First-principles data

Ru(CH2CHCH2)2(cod)(g) + AlCl3(g) → Ru(CH2CHCH2)(cod)Cl(g) + Al(CH2CHCH2)Cl2(g), cod: 1,5-cyclooctadiene
functional: PBE0-D3(BJ)//ωB97X-D3(BJ)
remark: not checked against measurements
transition-state enthalpy at 298 K (relative to the separated reactants, singlet path, step 1 of 2): 3.8 kJ/mol

Mo(N(CH3)2)3(SiHCl2) + HN(CH3)2 product channel of the gas-phase Mo(N(CH3)2)4 + SiH2Cl2 reaction
functional: PBE0-D3(BJ)//ωB97X-D3(BJ)
remark: not checked against measurements; part of the path wasn't followed, so the barrier may be higher
transition-state enthalpy at 298 K (relative to the separated reactants, singlet path, step 1 of 2): 59.7 kJ/mol

gas-phase ligand exchange Ir(acac)3 + BH3 → IrH(acac)2 + BH2OC(CH3)(CHC(CH3)(O)), acac: acetylacetonate
functional: ωB97M-V//ωB97X-D3(BJ)
remark: not checked against measurements
transition-state enthalpy at 298 K (relative to the separated reactants, singlet path, step 2 of 2): -39.6 kJ/mol

the gas-phase reaction Ru(EtCp)(dmpd) + Si(NH2)4 → Ru(EtCp)(NH2) + Si(NH2)3(CH(C(CH2)(CH3))2), second reactant: a molecular model of an amino group; surface modeled: silicon nitride; dmpd: 2,4-dimethylpentadienyl
functional: ωB97M-V//ωB97X-D3(BJ)
remark: not checked against measurements; another of the model's groups binds in the highest saddle, which may lie too low
transition-state enthalpy at 298 K (relative to the separated reactants, singlet path, step 2 of 2): 204.5 kJ/mol